Calculated properties

uncovered β-Ga2O3(010), reaction MoO2Cl2 → MoO2Cl* + Cl* (dissociative adsorption), 1.37 nm² cell by r2SCAN+rVV10 (remark: not checked against measurements) => adsorption energy before reaction (negative if bound) -3.33 eV, reaction energy (from the separated reactants to the product) -3.45 eV, reaction energy (from the separated reactants to the product, at the best site found) -4.66 eV
amorphous InGaZnO4 with 6.9 OH per nm², C atom (in C2H6Si; bonded to 3 H and Si; C-Si 1.86 Å) of the adsorbed product of the step O-H* + O-SiMe2(NMe2)* → (O)2SiMe2* + HNMe2 (earlier: SiMe2(NMe2)2 binds at O-H and loses NMe2 as HNMe2), coverage 0.86 per nm² by r2SCAN on r2SCAN+rVV10 geometries (remark: one small patch, and a learned potential made the glass; the surface is metastable, as it has a lower form; the product may have lower forms) => Bader charge of C (ground state) -0.69 e, Bader charge of C (with the core hole, counting its charge) -1.38 e, adsorbate's gain of Bader electrons with the core hole (which overstates the charge transfer) 0.12
aniline adsorbed on fluorinated bixbyite In2O3(111), with 3.4 bridging F per nm², coverage 0.56 per nm², intact by HSE06-D3//r2SCAN+rVV10 (remark: not checked against measurements) => adsorption energy (negative if bound) -2.08 eV
GaN(0001) with OH on three of every four top Ga atoms and H2O on the fourth, with adsorbed AlCl3, coverage 0.95 per nm², intact by HSE06-D3//r2SCAN+rVV10 (remark: not checked against measurements; the slab has an unscreened polarization field; counts from the monomer, though the vapour can be largely dimers; the surface is metastable, as it has a lower form; a bond of the surface opens) => adsorption energy (negative if bound) -3.05 eV
hydroxylated monoclinic HfO2(001), with 7.6 bridging OH per nm², after replacing 3.8 OH per nm² by F, reaction OH(surface) + 1/2 F2(g) → F(surface) + 1/2 O2(g) + 1/2 H2(g), 1.05 nm² cell by rev-vdW-DF2//r2SCAN+rVV10 (remark: not checked against measurements) => mean reaction energy (from zero up to this coverage) -0.70 eV
Sc at the Σ11 (113)[1-10] symmetric tilt grain boundary in fcc Rh, substituting for Rh, 8.35 solute atoms per nm² by r2SCAN => shortest Sc-Sc distance 2.69 Å, shortest Sc-Rh distance 2.76 Å, Bader charge of the Sc solute 1.50 e, expansion normal to the boundary, relative to the clean one 0.22 Å
InLa2Si2 (Pbam, #55), r2SCAN structure, axes c < a < b by PBEsol => ballistic conductance per area (across the (111) plane) 0.284 ×10¹⁵ S/m²
gas-phase reaction e + SnH2(AsH3) → SnH(AsH3) + H⁺ + 2e by PBE0-D3(BJ)//ωB97X-D3(BJ) (remark: not checked against measurements) => thermochemical threshold energy at 0 K 16.21 eV
Si0.5Ge0.5(100)-(2×1) slab with every dimer atom bonded to a single H, etch step (*Ge)2(*SiH)GeH + H2O(g) → (*Ge)2GeH(OH) + *SiH2 (H2O breaking the Ge-Si dimer bond), 1.22 nm² cell by RPBE//r2SCAN+rVV10 (remark: r2SCAN+rVV10 missed its lab check on barriers; one random arrangement of the alloy) => activation barrier (from the adsorbed state) 1.43 eV, transition-state energy (relative to the separated reactants) 1.53 eV, reverse barrier 1.21 eV, overall barrier (largest rise from any state to a later one) 1.53 eV
SiCl2I(a) → SiCl2(a) + I(a) on NiSi(111)-Ni/Si by harmonic transition-state theory on rev-vdW-DF2 (remark: this method missed its lab check on barriers) => log10 of the forward rate constant in s⁻¹ (200 °C) 11.8, log10 of the forward rate constant in s⁻¹ (300 °C) 11.9, log10 of the forward rate constant in s⁻¹ (400 °C) 12.1, log10 of the backward rate constant in s⁻¹ (300 °C, per site at unit coverages) 6.5
4H-SiC, Cl–vacancy complex (Cl_C–v_Si), 4H polytype, charge +2, spin 3/2, on the hexagonal site of Si and the quasi-cubic site of C, about Cs symmetry, nucleus: C with 3 Si at 1.84 to 1.85 Å, with the most spin, mean of 3 alike by r2SCAN on HSE06 geometries (remark: a state with opposed spins is lower; the ground state is unsure) => net spin on the atom (in its Voronoi cell) 0.750 electrons
reaction Mo(CH2CHCH2)Cp(CO)2(g) + 8 HCOOH(g) → Mo(s) + 18 CO(g) + 13 H2(g) by CCSD(T) with measured sublimation enthalpies => reaction enthalpy at 298 K 11.75 eV
diamond cubic Si (Fd-3m, #227), Zn at a substitutional site, neutral, 2 unpaired electrons, 1e20 defects/cm³ by PBEsol (partly with r2SCAN force constants) + T-matrix and Boltzmann transport (remark: the same calculation in r2SCAN missed its lab check; leaves out scattering by the defect's spin or reorientation; rough, as its electronic state depends on the k-points) => mean phonon-defect scattering rate from the mass change alone (1 THz) 0.062 ns⁻¹, mean phonon-defect scattering rate from the mass change alone (1.5 THz) 0.38 ns⁻¹, mean phonon-defect scattering rate from the mass change alone (2 THz) 1.7 ns⁻¹, mean phonon-defect scattering rate from the mass change alone (3 THz) 47 ns⁻¹, mean phonon-defect scattering rate from the mass change alone (4 THz) 46 ns⁻¹, mean phonon-defect scattering rate from the mass change alone (6 THz) 28 ns⁻¹
Al7InN8 (Cm, #8), interstitial Fe atom, an ordered alloy by r2SCAN with HSE06 band edges (remark: a lower state may be missing; less sure for a partly filled d or f shell; the host's gap may be too narrow) => transition level above valence band (+2/+1) 2.44 eV, transition level below conduction band (+2/+1) 2.09 eV, transition level above valence band (+1/0) 3.43 eV, transition level below conduction band (+1/0) 1.10 eV
the gas-phase ion-pair formation e⁻ + V(NH2)2 → V(NH2)⁺ + NH2⁻ + e⁻ by PBE0-D3(BJ)//ωB97X-D3(BJ) (remark: not checked against measurements) => thermochemical threshold energy at 0 K 9.68 eV
interstitial Ir in amorphous HfO2, charge +1, Fermi level at mid-gap, mean over cells' lowest sites by DD-PBE0 on r2SCAN geometries (remark: not checked against measurements; a learned potential made the glass; the glass settled further in some cells) => solution energy (against a free Ir atom) -4.08 eV
N in place of O at the 180° domain wall on (010) in polar orthorhombic (Pca21) HfO2, with the tetragonal pattern reversed and the polar layers in register, which is locally Pbca, charge -1, defect at (0.25, 0.25, 0.25) of the non-polar parent's cell, 4-fold O site, one defect per 53 Å² of wall by HSE06 on r2SCAN+rVV10 geometries (remark: not checked against measurements; uncorrected for its images' field, which can attract the wall) => binding energy to the wall (positive if they attract) 0.016 eV, size of its energy difference between the two domains 0.000 eV
Ir(111)-(2×2)-O (θ = 1/4, fcc sites), O atom (bonded to C; one of 4 alike) of intact adsorbed Mo(CO)6, coverage 0.98 per nm² by PBEsol ΔSCF on r2SCAN+rVV10 geometries (remark: its lab check passed, but had no case like this; partly dissociated, with a bond stretched by over 18%; at best metastable, as a reacted form is lower; a bond of the surface opens) => core-level O 1s binding energy (from the Fermi level, calibrated to one measured line) 532.52 eV
amorphous-phase Y2Si2O7, reaction Si-O + H2O → Si-OH + H-O of one molecule with one Si-O bond, at one 1.66 Å bond picked as typical, with the attacked Si bonded to 4 O, and the leaving O to 1 Si and 2 Y at angles of 99° and 126° to the bond, in the product by r2SCAN+rVV10 (remark: a learned potential made the glass; other bonds change too) => Bader charge of the attacked Si 3.21 e, Bader charge of the leaving O -1.37 e, Bader charge of the molecule's O -1.52 e, Bader charge of the transferred H 0.62 e
amorphous mixed oxide of indium, gallium and zinc in the atomic proportions 1:4:1, In atom (bonded to 6 O; 3.38 Å from the defect) at interstitial H (charge -1; as H on metal; nearest metals Ga at 1.6 Å, Ga at 2.2 Å, Ga at 3.2 Å, Ga at 3.3 Å and In at 3.4 Å) by HSE06 on r2SCAN geometries (remark: such values missed their lab check, which had only other elements; a learned potential made the glass; usually not the lowest form at this charge; includes a lasting rearrangement of the glass) => quadrupole coupling C_Q of ¹¹⁵In -357 MHz
R3m-phase InGaZnO4 doped on the Ga site at Tl/(Tl + Ga) = 25 at.% (3.1×10²¹ Tl atoms/cm³), crystal with Ga and Zn in separate layers, periodic array of neutral dopants, at the undoped r2SCAN lattice, no spin-orbit coupling by TASK on r2SCAN geometries (remark: not checked against measurements) => shift on doping of the lowest level into which the conduction band edge splits -0.517 eV, spectral weight of the lowest level into which the conduction band edge splits 91 %, shift on doping of the second-lowest level into which the conduction band edge splits 2.094 eV, spectral weight of the second-lowest level into which the conduction band edge splits 7 %
gas-phase reaction GeH3(NEtMe) → GeH3 + NEtMe by PBE0-D3(BJ) (remark: not checked against measurements) => bond dissociation enthalpy at 298 K 278.5 kJ/mol, reaction entropy at 298 K and 1 bar 173 J/(mol K)
amorphous Si3N4, surface groups: 4.3 NH2/nm² + 4.3 NH/nm², reaction Mo(cht)(CO)3 → Mo(cht)(CO)2* + CO (Mo(cht)(CO)3 = tricarbonyl(cycloheptatriene)molybdenum), 1.16 nm² cell, gas at 10 Pa by transition-state theory on optB88-vdW//r2SCAN+rVV10 (remark: not checked against measurements; its edge-sharing tetrahedra may be unusually reactive; one patch of a glass that a learned potential made; the slab has a lower form) => Arrhenius activation energy of desorption of the gaseous product (250 °C) 0.14 eV, log10 of the rate constant of desorption of the gaseous product in s⁻¹ (250 °C) 12.3
CHCCHCCH adsorbed on the Al/Co-terminated CoAl(110) surface by rev-vdW-DF2 (remark: this method missed its lab check) => formation energy (against CH4(g) and H2(g)) 5.28 eV